Calculated properties

N1 O47 Si15 Ta1 Ti8 (P1) by r2SCANh -> density 3.44 g/cm³, energy above competing phases 45 meV/atom
PbFe<sub>7</sub>(SO<sub>4</sub>)<sub>8</sub>(OH)<sub>7</sub>·H<sub>2</sub>O (P1) by r2SCAN+U+rVV10 -> shear modulus 35 GPa, Young's modulus 88 GPa
Au2 N5 Ti6 (P4/mmm) by r²SCAN (remark: the magnetic order is undecided) -> largest atomic moment 0.89 μB, magnetisation 0.00 T, size of the spin polarisation at Fermi level 0.00 %, lead of parallel spins over the best other order -2 meV per magnetic atom
As3 Cs1 In4 Se2 (C2/c) by r2SCAN+rVV10 -> bulk modulus 36 GPa